Calculated properties

Within DFT (r2SCAN), orthorhombic SrCaHgAs2 (Cmc21) is found to have a ΔE_f of -1.08 eV/atom. the (010) monoclinic Cu2I3 surface (Cc) (12.3 Å film) was studied in DFT (r2SCAN), where its surface energy γ equals 0.15 J/m². orthorhombic Sn6Si3Ge (Imm2) was studied in optB86b-vdW (remark: doubtful: it includes the strain energy of another functional's geometry), where its ΔE_f equals 0.13 eV/atom. Within DFT (r2SCAN), tetragonal Ni8Cu (I4/mmm) is found to have a cell length a of 7.414 Å, a lattice constant c of 3.485 Å, a density of 9.242 g cm⁻³, a mean nearest-neighbor separation of 2.445 Å and a mean Ni–neighbor distance (12 nearest neighbors) of 2.467 Å. Within DFT (PBEsol), tetragonal PtCu2Al (I-4m2) is found to have a volume per atom of 12.9 Å³ per atom. Within DFT (LDA), a neutral yttrium interstitial in hexagonal Y6NiSb2 (P-62m) (27-atom cell) (remark: doubtful) is found to have a total spin moment per cell of 0.000 μB. Within optPBE-vdW, a neutral antimony vacancy (site 4 of 8) in triclinic In7AlSb8 (P1) (32-atom cell, from the pure elements) (remark: doubtful: it includes the strain energy of another functional's geometry) is found to have a defect formation energy of 2.04 eV. Within DFT (r2SCAN), rhombohedral Hf2CrMn3 (R-3m) (remark: doubtful) is found to have an average DOS within approximately ±0.4 eV of the Fermi level of 0.609 states/eV per atom, a near-E_F spin polarization of 9.35 % and a largest single-site spin moment (m_max) of 2.134 μB.